Computed values

[r²SCAN+rVV10] MgCl2 (10-14), ligand transfer Cl* + CF3COOH → CF3COO* + HCl, which hands CF3COO to a top Mg atom (originally bonded to 5 Cl), 1.56 nm² surface cell: Bader charge on the reacting Cl atom in the transition state = -0.52 e, Bader charge on the reacting H atom in the transition state = 0.43 e